Simulation summary

gas-phase reaction Hf(CH3O)(MeCp)2(CH3) + Si(NH2)4 → Hf(CH3O)(MeCp)(CH3)(NH2) + Si(NH2)3(cyclo[C(CH3)CHCHCHCH]), second reactant: a molecular model of an amino group; surface modeled: silicon nitride; PW6B95-D3(BJ)//ωB97X-D3(BJ) (remark: not checked against measurements; the saddle lies below the separated products; another of the model's groups binds in the highest saddle, which may lie too low); activation enthalpy at 298 K relative to the separated reactants on the singlet surface 114.0 kJ mol⁻¹